DFT results

zinc-blende GaAs (F-43m), N on As's site next to a vacancy of As, net spin 1 μB at charge 0 and 0 μB at charge -1, in a metastable form at charge 0 / r2SCAN + one-dimensional multiphonon theory with HSE06 coupling (remark: one charge is never the lowest (negative U); one vibration describes it poorly; from an extrapolated curve; near or past the s-wave limit, so it only shows fast capture; such values missed their lab check badly, and real capture can be far faster) / hole capture cross section by direct multiphonon emission at 300 K for the defect in charge state -1 1.9e-13 cm²
silicon, substitutional tellurium adjacent to substitutional platinum, total spin moment of 1 μB in the +1 charge state and 0 μB in the 0 charge state / HISS + one-dimensional multiphonon theory with HSE06 coupling (remark: the spin is unsure; from an extrapolated curve; other routes probably dominate; such values missed their lab check badly, and real capture can be far faster) / hole capture cross section by direct multiphonon emission at 300 K for the defect in charge state 0 7.2e-21 cm²
α-alumina (R-3c, rhombohedral), platinum at the aluminum position, total spin moment of 0 μB in the +1 charge state and 1 μB in the 0 charge state / r2SCAN + one-dimensional multiphonon theory with HSE06 coupling (remark: the carrier changes its orbital on the way; from an extrapolated curve; other routes probably dominate; such values missed their lab check badly, and real capture can be far faster) / electron trapping cross-section at 300 K, direct multiphonon mechanism, trap charge +1 before capture 2.6e-19 cm²
monoclinic HfO2 (P21/c), N on O's site next to Ta on Hf's site, on the O site with 4 Hf neighbours at a mean 2.20 Å, net spin 0 μB at charge 0 and 1 μB at charge -1 / HSE06 + one-dimensional multiphonon theory (remark: near or past the s-wave limit, so it only shows fast capture; such values missed their lab check badly, and real capture can be far faster) / electron trapping cross-section at 300 K, direct multiphonon mechanism, trap charge 0 before capture 5.2e-14 cm² / electron trapping cross-section at 150 K, direct multiphonon mechanism, trap charge 0 before capture 8e-14 cm² / electron trapping cross-section at 450 K, direct multiphonon mechanism, trap charge 0 before capture 3.8e-14 cm² / Cn (300 K, direct multiphonon capture, defect charge q = 0 before capture) 4.8e-07 cm³/s / Eσ for electron capture near 300 K, initial charge state q = 0 -0.02 eV
C (Fd-3m), Zr on C's site, net spin 1 μB at charge +1 and 0 μB at charge 0 / HISS + one-dimensional multiphonon theory with HSE06 coupling (remark: from an extrapolated curve; such values missed their lab check badly, and real capture can be far faster) / hole capture cross section by direct multiphonon emission at 300 K for the defect in charge state 0 3.8e-16 cm²
aluminum nitride, vacancy on the nitrogen sublattice adjacent to calcium at the aluminum position, total spin moment of 1 μB in the +1 charge state and 0 μB in the 0 charge state / HISS + one-dimensional multiphonon theory with HSE06 coupling (remark: such values missed their lab check badly, and real capture can be far faster) / hole capture cross section by direct multiphonon emission at 300 K for the defect in charge state 0 1.7e-17 cm²
zinc oxide, ruthenium at the zinc position, total spin moment of 5 μB in the +1 charge state and 4 μB in the 0 charge state / r2SCAN + one-dimensional multiphonon theory with HSE06 coupling (remark: one charge would lose its carrier to a band; the carrier changes its orbital on the way; such values missed their lab check badly, and real capture can be far faster) / hole capture cross section by direct multiphonon emission at 300 K for the defect in charge state 0 2.1e-18 cm²
ordered Hf0.5Zr0.5O2 (Pc, monoclinic), vacancy on the oxygen sublattice adjacent to yttrium at the zirconium position, O site, 1 Hf + 2 Zr neighbours at a mean 2.11 Å, net moment 1 μB at charge 0 and 0 μB at charge -1, metastable form at charge -1 / HSE06 + one-dimensional multiphonon theory (remark: the pair isn't bound at some charges; such values missed their lab check badly, and real capture can be far faster) / electron trapping cross-section at 300 K, direct multiphonon mechanism, trap charge 0 before capture 1.6e-15 cm² / electron trapping cross-section at 150 K, direct multiphonon mechanism, trap charge 0 before capture 1.9e-15 cm² / electron trapping cross-section at 450 K, direct multiphonon mechanism, trap charge 0 before capture 1.5e-15 cm² / Cn (300 K, direct multiphonon capture, defect charge q = 0 before capture) 1.4e-08 cm³/s / Eσ for electron capture near 300 K, initial charge state q = 0 0.00 eV
4H-SiC (P63mc), P on Si's site next to a vacancy of C, on the quasi-cubic site of C and the quasi-cubic site of Si, net spin 0 μB at charge +1 and 1 μB at charge 0, in a metastable form at charge +1 / r2SCAN + one-dimensional multiphonon theory with HSE06 coupling (remark: the carrier changes its orbital on the way; other routes probably dominate; such values missed their lab check badly, and real capture can be far faster) / hole capture cross section by direct multiphonon emission at 300 K for the defect in charge state 0 7.4e-21 cm²
monoclinic zirconia (P21/c, monoclinic), palladium at the zirconium position, total spin moment of 0 μB in the -2 charge state and 1 μB in the -3 charge state / r2SCAN + one-dimensional multiphonon theory with HSE06 coupling (remark: other routes probably dominate; such values missed their lab check badly, and real capture can be far faster) / electron trapping cross-section at 300 K, direct multiphonon mechanism, trap charge -2 before capture 1.3e-21 cm²
tetragonal rutile tin dioxide, silver at the tin position, total spin moment of 2 μB in the -1 charge state and 1 μB in the -2 charge state / DD-r2SCAN + one-dimensional multiphonon theory with HSE06 coupling (remark: depends on where the coupling is taken; such values missed their lab check badly, and real capture can be far faster) / electron trapping cross-section at 300 K, direct multiphonon mechanism, trap charge -1 before capture 1e-17 cm²
cadmium telluride, tantalum at the cadmium position, total spin moment of 1 μB in the +2 charge state and 2 μB in the +1 charge state / HISS + one-dimensional multiphonon theory with HSE06 coupling (remark: other routes probably dominate; such values missed their lab check badly, and real capture can be far faster) / hole capture cross section by direct multiphonon emission at 300 K for the defect in charge state +1 3.5e-22 cm²
rutile titanium dioxide, osmium at the titanium position, total spin moment of 1 μB in the +3 charge state and 2 μB in the +2 charge state / r2SCAN + one-dimensional multiphonon theory with HSE06 coupling (remark: depends on the cell's size; the host also self-traps holes; from an extrapolated curve; depends on where the coupling is taken; such values missed their lab check badly, and real capture can be far faster) / hole capture cross section by direct multiphonon emission at 300 K for the defect in charge state +2 2e-15 cm²
gallium nitride, nitrogen self-interstitial adjacent to arsenic at the nitrogen position, total spin moment of 0 μB in the +3 charge state and 1 μB in the +2 charge state / r2SCAN + one-dimensional multiphonon theory with HSE06 coupling (remark: it has rearranged away from the named sites; one charge is never the lowest (negative U); one vibration describes it poorly; from an extrapolated curve; near or past the s-wave limit, so it only shows fast capture; such values missed their lab check badly, and real capture can be far faster) / electron trapping cross-section at 300 K, direct multiphonon mechanism, trap charge +3 before capture 3.2e-13 cm²
bixbyite In2O3 (Ia-3), Ga on In's site next to a vacancy of In, on the In site with 6 O neighbours at a mean 2.19 Å and the In site with 6 O neighbours at a mean 2.19 Å, net spin 1 μB at charge 0 and 0 μB at charge -1 / HSE06 + one-dimensional multiphonon theory (remark: a lower electronic state was found; such values missed their lab check badly, and real capture can be far faster) / electron trapping cross-section at 300 K, direct multiphonon mechanism, trap charge 0 before capture 2.6e-19 cm² / electron trapping cross-section at 150 K, direct multiphonon mechanism, trap charge 0 before capture 4.1e-21 cm² / electron trapping cross-section at 450 K, direct multiphonon mechanism, trap charge 0 before capture 1.6e-18 cm² / Cn (300 K, direct multiphonon capture, defect charge q = 0 before capture) 6.5e-12 cm³/s / Eσ for electron capture near 300 K, initial charge state q = 0 0.13 eV
alpha-quartz silica (P3221, trigonal), interstitial hydrogen adjacent to phosphorus at the silicon position, total magnetic moment 1 μB for q = -1 and 0 μB for q = -2, metastable configuration at q = -2 / DD-r2SCAN + one-dimensional multiphonon theory with HSE06 coupling (remark: one charge is never the lowest (negative U); a lower electronic state was found; the pair isn't bound at some charges; one vibration describes it poorly; the repulsion is overstated; such values missed their lab check badly, and real capture can be far faster) / electron trapping cross-section at 300 K, direct multiphonon mechanism, trap charge -1 before capture 1.7e-24 cm²